Computed values

[RPBE] diffusion of the pair of substitutional S and a vacancy on Si sites along the coincidence interface of tetragonal WSi2(110) with Si-terminated 3C-SiC(111), domain-matched at 4:9 surface unit cells, 0.2° twist, SiC carrying strains of -1.7% and -2.5% (remark: the same calculation in r2SCAN missed its lab check; an idealized interface): segregation energy from the same defect in bulk WSi2 (negative if bound) = -1.35 eV